First-principles data

With HSE06 on r2SCAN geometries, we obtain for an H atom (of a hydroxyl; nearest O at 0.976 and 1.93 Å; its O has Zn at 2.00 Å (which has 4 O), In at 2.17 Å (3 O)) at interstitial H (charge -1; as a hydroxyl; nearest metals In at 2.6 Å, Zn at 2.6 Å, Ga at 2.7 Å, Ga at 2.8 Å and In at 3.0 Å) in amorphous form of InGaZnO4 (remark: such values missed their lab check, which had only other elements; a learned potential made the glass; metals trap two of the electrons, and in HSE06 such forms are almost never as stable as charge +1; includes a lasting rearrangement of the glass) a nuclear quadrupole coupling constant C_Q of ²H of 0.261 MHz and an electric field gradient asymmetry parameter of 0.08.